[r²SCAN] 4H-SiC (P63mc), W on Si's site, 4H polytype, quasi-cubic (k) Si site, charge +1, 1 unpaired electron (remark: rough, as its electronic state depends on the k-points): W displacement from the ideal lattice site = 0.07 Å